With DFT (PBEsol), we obtain for the coincidence interface of Mo(110) with TiN(001) (12:10 surface unit cells, twist angle 26.2°, in-plane strain in TiN of -1.9% and -4.1%) (remark: the same calculation in r2SCAN missed its lab check; an idealized interface; the partner is strained, as a thick film wouldn't be) a work of adhesion of 2.42 J m-2 and a W$_{sep}$ for adhesive failure, both faces keeping their interfacial atoms of 3.19 J m-2.
With RPBE, we obtain for the hcp Ru(0001) / I4/mmm Al4Ca(100) junction (bottom-to-top order, 29:4 surface-cell match, maximum strain 2.2%, 9° twist between close-packed rows of successive crystals) (remark: the same calculation in r2SCAN missed its lab check; an idealized interface) a W$_{adh}$, Al$_{4}$Ca on Ru of 2.86 J m-2.
With RPBE, we obtain for the rocksalt-TiN(001)/fcc-Rh(111) interface (bottom-to-top order, 11:16 surface-cell match, maximum strain 1.2%, 4° twist between close-packed rows of successive crystals) (remark: the same calculation in r2SCAN missed its lab check; an idealized interface) a work of adhesion between TiN (bottom) and Rh (top) of 1.38 J m-2.
With r2SCAN meta-GGA, we obtain for the hcp Ru(0001) / D022 Al3Hf(112) junction (bottom-to-top order, 14:3 surface-cell match, maximum strain 2.9%, 25° twist between close-packed rows of successive crystals) (remark: this method missed its lab check; an idealized interface) a W$_{adh}$, Al$_{3}$Hf on Ru of 4.07 J m-2.
With r2SCAN meta-GGA, we obtain for the bcc Mo(110) / fluorite AuAl2(110) junction (bottom-up, matched 4:1 in-plane cells, ≤ 2.4% lattice strain, aligned close-packed directions) (remark: this method missed its lab check; an idealized interface) a W$_{adh}$, AuAl$_{2}$ on Mo of 3.60 J m-2.
With r2SCAN meta-GGA, we obtain for the Ti-terminated C49 TiSi2(010) / 4 atomic planes of hcp Ru(0001) / Ti-terminated C49 TiSi2(010) junction (stack listed bottom to top, 6:12:6 surface unit cells, maximum strain 2.4%, twist between close-packed rows of successive crystals 13° then 13°) (remark: this method missed its lab check; an idealized interface) a work of adhesion of the interface between Ru and the upper TiSi$_{2}$ of 3.94 J m-2.
With RPBE, we obtain for the coincidence interface of NiAl(110) with bcc Ta(110) (CSL-type match of 2:3 surface cells, in-plane rotation 0°, Ta strain 0.1% and 0.1%) (remark: the same calculation in r2SCAN missed its lab check; an idealized interface) a work of adhesion of 3.24 J m-2 and a W$_{sep}$ for adhesive failure, both faces keeping their interfacial atoms of 3.23 J m-2.
Calculations on the hcp-Ru(0001)/fcc-Ir(111) heterointerface (the lowest in energy of 3 small samples, listed from the bottom up, strained by up to 0.3%, close-packed rows parallel, with about 25% of the atoms exchanged at random between the two interfacial planes) with DFT (PBEsol) (remark: the same calculation in r2SCAN missed its lab check; the mixing is imposed, and needn't be stable) yield an adhesion energy of Ir on Ru, including the unmixing energy of 5.98 J m-2.